Calculated properties

crystal & space group & system & functional & remark & substitution energy E_sub [eV] \\
\hline
YZrSb & I4/mmm & Bi_Sb, 1 in 10 & r²SCAN+D3(BJ)-ATM & - & 0.78 \\
CsLi2BaBr5 & P4/mmm & S substituting for Br (6-fold site), 1 in 20 & r²SCAN+D4 & - & 3.10 \\
NaMgIrH₆ & F-43m & Mn_Ir, 1 in 4 & DFT (LDA) & doubtful: it includes the strain energy of another functional's geometry & 3.16 \\
AgAlO₂ & P6₃/mmc & Fe_Ag, 1 in 8 & DFT-PBEsol & - & 0.61 \\